Computed values

## Na2GaBO4 (P-1)
DFT-r2SCAN results
volume: 10.9 Å³ per atom

## MnCo2O3 (Cmc2_1)
r²SCAN+U results
volume: 12.4 Å³ per atom

## Al3FeN4 (P3m1)
DFT-r2SCAN results
volume: 10.6 Å³ per atom

## RhTi4N3 (P63/mmc)
DFT-r2SCAN results
volume: 10.9 Å³ per atom